Crystal; Symmetry; Case; Method; Calculated band gap [eV]; measured
aluminium tantalate; P-4m2, no. 115; -; HSE06@PBE; 5.10; -
ordered ScGa0.5Al0.5O3; Cm, no. 8; -; GGA-PBEsol; 2.81; -
ordered RuCl1.5Br1.5; Amm2, no. 38; +2.4% biaxial strain parallel to (001); BLYP; 0.00; -
Zr4BNS2; P-3m1, no. 164; -; GGA-PBEsol; 0.00; -
2H-tungsten(IV) selenide; -; at 6 gigapascals; HSE06@PBE; 1.06; WSe2 (2H, P63/mmc) at ambient pressure: band gap 1.2 eV (bulk, indirect)
NbZn3 intermetallic; Pm-3m, no. 221; with the lattice vectors of MnZn3; GGA-PBEsol; 0.00; -
Ga3Al3As5Sb; Cm, no. 8; +1% biaxial strain parallel to (001); HSE06@PBE; 1.20; -
CuAu-ordered Ga0.5Al0.5N; -; -2% strain applied along the [001] axis; GW (G0W0@PBE); 4.40; -